compound, symmetry, case, theory, remark, result
Li₇TaO₆, #146, "substitutional silicon on the lithium site (Si(Li)) (site 3 of 3), 3.57% Si doping", DD-r2SCANH, -, calculated ε(lowest unoccupied) − ε(highest occupied) 3.447 eV; cell spin magnetic moment 1 μB
Ge₁₁Si, #5, "neutral missing germanium atom (v(Ge)) (site 4 of 6), supercell size: 48 atoms", DFT (r2SCAN), -, calculated ε(lowest unoccupied) − ε(highest occupied) 0.000 eV
ordered SrHf₀.₇₅Zr₀.₂₅O₃, #2, "substitutional arsenic on the oxygen site (As(O)) (site 6 of 6), 1 out of 24", r2SCAN50, -, calculated ε(lowest unoccupied) − ε(highest occupied) 4.279 eV; cell spin magnetic moment 1 μB; maximum local spin moment 0.474 μB
double perovskite Sr₂CoNbO₆, #225, "substitutional chlorine on the oxygen site (Cl(O)), 1 out of 24", DD-RSH-CAM, -, calculated ε(lowest unoccupied) − ε(highest occupied) 2.570 eV; cell spin magnetic moment 15 μB; maximum local spin moment 3.443 μB
Pb3O4, P42/mbc, "Cr substituting for Pb (6-fold site), 1 in 12", DD-RSH-CAM, -, calculated ε(lowest unoccupied) − ε(highest occupied) 2.349 eV; cell spin magnetic moment 2 μB; maximum local spin moment 1.936 μB
BaO₈Cl₂, #70, "substitutional phosphorus on the oxygen site (P(O)) (2-fold site), 1 out of 32", DSH, -, calculated ε(lowest unoccupied) − ε(highest occupied) 4.396 eV; cell spin magnetic moment 1 μB; maximum local spin moment 0.394 μB
NaLa₂FeO₆, #148, "substitutional zirconium on the lanthanum site (Zr(La)), 1 out of 6", hybrid DFT (HSE06), -, calculated ε(lowest unoccupied) − ε(highest occupied) 1.189 eV; cell spin magnetic moment 8 μB; maximum local spin moment 2.767 μB
SrSnO3, Imma, "P substituting for O (4-fold site), 16.7% P", mBEEF, -, calculated ε(lowest unoccupied) − ε(highest occupied) 0.000 eV
CaGe₂O₅, #2, "substitutional boron on the germanium site (B(Ge)) (site 1 of 3), 1 out of 8", hybrid DFT (HSE06), -, calculated ε(lowest unoccupied) − ε(highest occupied) 2.269 eV; cell spin magnetic moment 1 μB; maximum local spin moment 0.510 μB
In₆P₂As₃Sb, #25, "substitutional sulfur on the arsenic site (S(As)) (site 1 of 2), 1 out of 6", hybrid DFT (HSE06), -, calculated ε(lowest unoccupied) − ε(highest occupied) 0.000 eV
ReSTe, #119, "substitutional hafnium on the rhenium site (Hf(Re)), 1 out of 8", hybrid DFT (HSE06), -, calculated ε(lowest unoccupied) − ε(highest occupied) 0.000 eV
ordered In₀.₅Ga₀.₅As₀.₅Sb₀.₅, #115, -, r2SCAN+D3(BJ)-ATM, -, calculated ε(lowest unoccupied) − ε(highest occupied) 0.000 eV
ordered Sn₀.₁₂₅Ge₀.₇₅Si₀.₁₂₅, #82, "substitutional lead on the germanium site (Pb(Ge)) (site 2 of 3), 1 out of 24", vdW-DF2, -, calculated ε(lowest unoccupied) − ε(highest occupied) 0.000 eV
CaAs₂, #62, "substitutional silicon on the arsenic site (Si(As)) (7-fold site), 1 out of 16", DFT (r2SCAN), -, calculated ε(lowest unoccupied) − ε(highest occupied) 0.000 eV
Mn2CoAl, F-43m, -, hybrid DFT (HSE06), "doubtful: the moment doesn't fit the electron count, so bands are partly filled on this k-mesh", calculated ε(lowest unoccupied) − ε(highest occupied) 0.000 eV; maximum local spin moment 3.819 μB
HfTi₂VO₈, #8, -, DFT-PBEsol, -, calculated ε(lowest unoccupied) − ε(highest occupied) 0.103 eV
ordered Ag₂CdSnTe₃.₇₅Se₀.₂₅, #8, -, DFT (r2SCAN), -, calculated ε(lowest unoccupied) − ε(highest occupied) 0.140 eV
CuIn3P2S2, P-4m2, -, AM05, -, calculated ε(lowest unoccupied) − ε(highest occupied) 0.020 eV
GeSi₈C, #8, "substitutional aluminum on the germanium site (Al(Ge)), 1 out of 4", DFT-PBEsol, -, calculated ε(lowest unoccupied) − ε(highest occupied) 0.000 eV
GaSe, P-6m2, "Cr substituting for Ga (site 1 of 2), 1 in 16", rev-vdW-DF2, -, calculated ε(lowest unoccupied) − ε(highest occupied) 0.000 eV
ordered Sb₂S₀.₅Se₁.₅Te, #8, "neutral missing antimony atom (v(Sb)) (site 3 of 4), supercell size: 30 atoms", SG4, -, calculated ε(lowest unoccupied) − ε(highest occupied) 0.000 eV
GaAl₂As₃, #156, "neutral missing arsenic atom (v(As)) (next to 1 Al and 3 Ga), supercell size: 24 atoms", DFT-PBEsol, -, calculated ε(lowest unoccupied) − ε(highest occupied) 0.000 eV
TiAl₂Cl₈, #15, "neutral missing aluminum atom (v(Al)), supercell size: 44 atoms", DD-PBE0, -, calculated ε(lowest unoccupied) − ε(highest occupied) 2.577 eV; cell spin magnetic moment 5 μB; maximum local spin moment 1.648 μB
plattnerite (PbO₂), -, "substitutional platinum on the lead site (Pt(Pb)), 1 out of 8", r2SCAN+rVV10, -, calculated ε(lowest unoccupied) − ε(highest occupied) 0.000 eV